HSE06 on r²SCAN geometries predicts that an O atom (bonded to 2 Ga and 1 Zn; 2.86 Å from the defect) at interstitial H (charge -1; as H on metal; nearest metals In at 1.8 Å, In at 2.0 Å, Ga at 2.7 Å, Zn at 2.7 Å and Zn at 3.0 Å) in amorphous form of InGaZnO$_4$ (remark: such values missed their lab check; a learned potential made the glass; usually not the lowest form at this charge; includes a lasting rearrangement of the glass) has a ¹⁷O quadrupolar coupling constant C_Q of 4.43 MHz.